Simulation summary

compound	symmetry	functional	result
TaRuSi	Pnma	DFT-r2SCAN	quadrupole coupling size (Ru) 17.6 MHz; highest NQR line (Ru) 5.21 MHz; field gradient Vzz (Si) 1.18 ×10²¹ V/m²; field gradient's asymmetry (Si) 0.08
CsLi2LaI6	R-3	r2SCAN shifted to the HSE06 gap+SOC	refractive index at long wavelengths 1.81; electronic permittivity 3.26; refractive index at 589 nm 1.85; birefringence at long wavelengths 0.024; birefringence at 589 nm 0.030; Abbe number 23
ZrNiPt2	I4/mmm	DFT-r2SCAN	wavelength (dip in reflectance) 660 nm; reflectance (dip in reflectance) 48 %
Rb3NbBr6	P2_1/c	r2SCAN+rVV10	mean Bader charge (Rb) 0.85 e; mean Bader charge (Nb) 1.72 e; mean Bader charge (Br) -0.71 e
Cs2PdAt6	Fm-3m	r2SCAN+rVV10	nearest neighbours (Pd–At) 2.81 Å; nearest neighbours (Cs–At) 4.07 Å
LaPdAu	Cmcm	DFT-r2SCAN	electrons per atom (filled shells, La 5d) 2.1; band centre from the Fermi level (filled shells, La 5d) -2.65 eV; electrons per atom (filled shells, La 4f) 0.2; band centre from the Fermi level (filled shells, La 4f) -2.64 eV; electrons per atom (filled shells, Pd 4d) 9.3; band centre from the Fermi level (filled shells, Pd 4d) -3.11 eV
Mg4NiGa3	Pmm2	DFT-r2SCAN	elastic constant (C11) 64.3 GPa; elastic constant (C12) 47.3 GPa; elastic constant (C13) 37.1 GPa; elastic constant (C22) 134 GPa; elastic constant (C23) 44.0 GPa; elastic constant (C33) 129 GPa
Ca3Ag4Si2	C2/m	DFT-r2SCAN	elastic constant (C11) 89.4 GPa; elastic constant (C12) 45.1 GPa; elastic constant (C13) 35.0 GPa; elastic constant (C22) 117 GPa; elastic constant (C23) 47.1 GPa; elastic constant (C33) 87.7 GPa
Bi7Fe3Ti3O21	Cm	r2SCAN+U	mean Bader charge (Bi) 1.95 e; mean Bader charge (Fe) 1.91 e; mean Bader charge (Ti) 2.35 e; mean Bader charge (O) -1.26 e
Fe4O5F3	P-1	r2SCAN+U	magnetisation 0.36 T
Y3Ni4Si4	Immm	DFT-r2SCAN	permittivity at 633 nm (ε1) -2.6; permittivity at 633 nm (ε2) 12
Cu5FeO8	F-43m	DFT-HSE06	calculated least direct gap 0.93 eV